First-principles data

Task: estimate the r2SCAN+rVV10 result for the etch step *GaCl + HCl(g) → *GaCl-Cl + H (on 1 N), where Cl is shared with Ga and Ga (HCl splitting its H-Cl bond) on GaN(0001) with Cl at three quarters of a monolayer relative to the top Ga layer (four-coordinate gallium site, initial bond distances 1.94, 1.95 and 1.97 Å to nitrogen and 2.17 Å to chlorine, 1.05 nm² cell) (remark: the polar slab has an unscreened field).
Answer: new Ga–Cl bond length in the product 2.76 Å